## α-cristobalite SiO2(101) with 4.9 single silanols per nm², band of the O-H stretch of weakly hydrogen-bonded OH bonded to Si (the higher in wavenumber of 2 such; 2 modes per cell) at the reacting site after the step O-H* + HfBr4 → O-HfBr3* + HBr, 1.6 nm² cell
GGA-PBEsol results
remark: the product may have lower forms
average length of the bonds undergoing the stretching vibration: 0.979 Å

## Si(110) with an adlayer of H, band of the Si-H stretch of SiH bonded to Ge and two Si (one mode per cell) at the reacting site after the step H* + H* → H2(g) (at two bonded surface atoms (Si-H and Ge-H)), 1.3 nm² surface cell
GGA-PBEsol results
remark: the product may have lower forms
average length of the bonds undergoing the stretching vibration: 1.512 Å